formula & symmetry & case & method & work function φ [eV] \\
\hline
Ag$_2$Eu$_3$ & P4/mbm & (100) slab, Eu termination above Ag & r²SCAN & 2.60 \\